Computed values

InSe$_2$ (C2/m, #12), n-type carriers by r2SCAN+SOC (remark: The undoped crystal's own electrons and holes change the coefficient by 10 μV/K or more up to 10¹⁸ per cm³ at 600 K and up to 10¹⁹ at 900 K, and the second set's often at heavier doping and lower temperature too. Those values hang on the gap, and on giving electrons and holes the same relaxation time. r2SCAN usually makes a gap too narrow. HSE06 gives these bands a gap of 0.87 eV) => maximum S²σ/τ at 300 K 11 ×10¹⁰ W/(m K² s), maximum S²σ/τ at 600 K 29 ×10¹⁰ W/(m K² s), maximum S²σ/τ at 900 K 46 ×10¹⁰ W/(m K² s)
Zn4TeSe3 (R3m), holes by HSE06+SOC => Seebeck coefficient S at T = 600 K and doping concentration 1e+18 cm⁻³ 476 μV K⁻¹, Seebeck coefficient S at T = 600 K and doping concentration 1e+19 cm⁻³ 278 μV K⁻¹, Seebeck coefficient S at T = 600 K and doping concentration 1e+20 cm⁻³ 93 μV K⁻¹
As$_4$Ni$_2$Pd$_2$TiZr$_2$ (Pm, #6), n-type carriers by r2SCAN+SOC (remark: The undoped crystal's own electrons and holes change the coefficient by 10 μV/K or more up to 10²¹ per cm³ at 300 K, up to 10²¹ at 600 K and up to 10²¹ at 900 K, and the second set's often at heavier doping and lower temperature too. Those values hang on the overlap, and on giving electrons and holes the same relaxation time. r2SCAN can close a real gap. HSE06 gives these bands no gap) => Seebeck coefficient S at T = 900 K and doping concentration 1e+18 cm⁻³ -7 μV K⁻¹, Seebeck coefficient S at T = 900 K and doping concentration 1e+19 cm⁻³ -7 μV K⁻¹, Seebeck coefficient S at T = 900 K and doping concentration 1e+20 cm⁻³ -11 μV K⁻¹, Seebeck coefficient S at T = 900 K and doping concentration 1e+21 cm⁻³ -44 μV K⁻¹
perovskite GeO$_3$Zn (Pnma, #62), n-type carriers by HSE06+SOC => maximum S²σ/τ at 300 K 2.1 ×10¹⁰ W/(m K² s), maximum S²σ/τ at 600 K 5.9 ×10¹⁰ W/(m K² s), maximum S²σ/τ at 900 K 11 ×10¹⁰ W/(m K² s)